First-principles data

Within HSE06 hybrid DFT, the (010) TaNi4Ga surface in #12 (11.7 Å slab) is found to have a calculated Eg of 0.00 eV.
The (10-10) surface of CaY2Cu6 in P6/mmm (12.5 Å film) was studied in HSE06 hybrid DFT, where its calculated Eg equals 0.00 eV.
the (100) SrRuPF surface in #129 (4.0 Å slab) was studied in HISS, where its calculated Eg equals 0.60 eV.
Within HSE06 hybrid DFT, a slab cut parallel to the (110) plane of CsSnS3 (approximately 7 Å thick, with Se on the outermost S sites) is found to have a calculated Eg of 2.95 eV.
MnPdPtO6 in #149 was studied in HSE06 hybrid DFT, where its calculated Eg equals 2.25 eV.
Measurements on MgSnO3 (phase not stated) find an optical gap of 3.38 eV (film, direct allowed, spray-deposited from 1:1 Mg:Sn solution, annealed at 500 C, Tauc plot). the (11-20) LiNbO3-type magnesium metastannate surface (7.9 Å slab) was studied in HSEsol, where its calculated Eg equals 2.71 eV.
Within HISS, PdNb2Se6 in #12 is found to have a calculated Eg of 0.00 eV.
the (110) Sc8FeCu2 surface in #12 (8.9 Å slab) was studied in HSE06 hybrid DFT, where its calculated Eg equals 0.00 eV.
GeSiS3 in #14 was studied in HISS, where its calculated Eg equals 3.20 eV.
Cs2AuBr7 in #139 was studied in HSE06 hybrid DFT, where its calculated Eg equals 2.28 eV.
the (10-10) YZr2N3 surface in #164 (14.2 Å slab) was studied in DFT (PBEsol), where its calculated Eg equals 0.00 eV.
Within r²SCAN+rVV10, the (100) surface of La3Ni7Cu2 in C2/m (12.3 Å film) is found to have a calculated Eg of 0.00 eV.
the (101) Hf3RuCu2 surface in #123 (9.1 Å slab) was studied in DFT (PBEsol), where its calculated Eg equals 0.00 eV.
In the lab, Fe5Si3 (P63/mcm) shows a band gap of 0 eV (metallic, no gap). Within DFT-LDA, Fe5Si3 in Cmmm is found to have a calculated Eg of 0.00 eV.
CaPt2AlGe in #129 was studied in HSE06 hybrid DFT, where its calculated Eg equals 0.00 eV.
Pd2AsTe in P21/c was studied in MS-PBEl, where its calculated Eg equals 0.00 eV.